Q: What does LAK on r2SCAN geometries give for an In atom (bonded to 5 O at 2.09 to 2.17 Å) in low-density a-InGaZnO₄ model with ρ = 5.24 g·cm⁻³ (defect-free, quenched sample 6) (remark: such values missed their lab check, which had only other elements; a learned potential made the glass)?
A: The C_Q (e²qQ/h) of ¹¹⁵In is -122 MHz.